According to r²SCANh, NaCu2TaSe4 [Ama2] has a formation energy of -0.80 eV per atom.